Compound, Case, Method, ²⁷Al CQ [MHz], Spin-up minus spin-down electron count in the atom's Voronoi cell [electrons]
2H-AlN, "germanium-vacancy pair (Ge_Al–V_Al), charge +1, spin 3/2, about Cs symmetry, nucleus: Al with 4 N at 1.87 to 1.90 Å, 4.61 Å from the atom with the most spin", r2SCAN on HSE06 geometries, 4.30, -0.004